DFT results

crystal	symmetry	method	colour CIELAB (L*)	colour CIELAB (a*)	colour CIELAB (b*)	colour CIELAB (C*)
YPt4Zn2Al	R-3m	DFT-r2SCAN	83	-1	7	7
MgHfNiCu	No. 216	DFT-r2SCAN	71	3	1	3
Sc3Cu2Ga4	No. 12	DFT-r2SCAN	74	4	4	6
Nb4AuC2O	No. 187	DFT-r2SCAN	79	1	5	5
Nb6InBi	No. 200	DFT-r2SCAN	79	2	-1	3
Sc2MgGa2	No. 127	DFT-r2SCAN	78	1	6	7
La3Mg3Ir2Pd	P-62m	DFT-r2SCAN	78	0.00	0.00	0.00
Ca2NiPd2	No. 71	DFT-r2SCAN	77	3	-1	3
Y2BiAs	No. 194	r²SCAN+rVV10	67	1	-6	6
ZrTi2CuN	No. 123	DFT-r2SCAN	76	4	-3	5
Zr2GeAs	R-3m	DFT-r2SCAN	77	-8	5	9
LaRhPtP	No. 129	DFT-r2SCAN	69	-1	-3	3